DFT results

Ti2FePtCo2Al2 in P-4m2 by r2SCAN (remark: doubtful) → volume 13 Å³/atom
ZrCoSi in Pnma, +1.5% (100) biaxial strain by r2SCAN → volume 15 Å³/atom
RuZn2Cu4 in R3m by r2SCAN → volume 13 Å³/atom
V2TiZr2N5 in R3m by MACE-MPA-0 (machine-learned potential) → volume 10 Å³/atom
CaGe4O4 in I41/amd by BEEF-vdW (remark: doubtful: it relaxed to a cell whose proportions differ from the given one's by over 8%) → volume 24 Å³/atom
Co4Al3Ni3 in P3m1 by r2SCAN → volume 12 Å³/atom
Ba2OsP2 in I4/mmm, at 2 gigapascals by PET-OMat-S (machine-learned potential) → volume 30 Å³/atom
CoTiCl6 in R-3 by PBEsol → volume 20 Å³/atom